Simulation summary

Task: estimate the isotropic Eliashberg theory in PBEsol result for Sn2Tc4Ac in Cmmm.
Answer: isotropic Eliashberg Tc 0.0 K

Task: estimate the isotropic Eliashberg theory in PBEsol result for Th4C3P in Pm-3m.
Answer: isotropic Eliashberg Tc 4.7 K

Task: estimate the isotropic Eliashberg theory in PBEsol result for Zr3Sb in Pm-3n.
Answer: isotropic Eliashberg Tc 11.6 K

Q: What does isotropic Eliashberg theory in PBEsol give for Al4DyLa in F-43m?
A: The isotropic Eliashberg Tc is 9.6 K.

Task: estimate the isotropic Eliashberg theory in PBEsol result for Ag6PdNa in Fm-3m.
Answer: isotropic Eliashberg Tc 0.0 K

Q: What does isotropic Eliashberg theory in PBEsol give for L12 AuPd3 in Pm-3m?
A: The isotropic Eliashberg Tc is 0.0 K.

Task: estimate the isotropic Eliashberg theory in r2SCAN result for ordered Zr0.5Ti0.5N in R-3m.
Answer: isotropic Eliashberg Tc 13.0 K

Q: What does isotropic Eliashberg theory in PBEsol give for ReTaTi2 in I4/mmm?
A: The isotropic Eliashberg Tc is 7.0 K.

Task: estimate the isotropic Eliashberg theory in PBEsol result for L10 ZnPt in P4/mmm.
Answer: isotropic Eliashberg Tc 0.0 K

Q: What does isotropic Eliashberg theory in r2SCAN give for Hf3Ge2 in P4/mbm?
A: The isotropic Eliashberg Tc is 0.8 K.

Task: estimate the isotropic Eliashberg theory in PBEsol result for Pb3Sb2 in R-3m.
Answer: isotropic Eliashberg Tc 1.1 K

Task: estimate the isotropic Eliashberg theory in PBEsol result for Rh3Tc2Li in P-6m2.
Answer: isotropic Eliashberg Tc 3.3 K